Computed values

Crystal & Symmetry & System & Method & Remark & Distance from Te to its nearest atom (in the bulk, charge +2) [Å] & Löwdin charge of Te (in the bulk, charge +2) [e] \\
\hline
Ge & Fd-3m & Te on Ge's site at the Lomer edge dislocation, Burgers vector 1/2⟨110⟩, line along ⟨110⟩, glide plane (001), core structure: 5/7 ring, one defect per 16.1 Å of line & DFT-r2SCAN & the crystal between the cell's cores is strongly sheared & 2.72 & 0.38 \\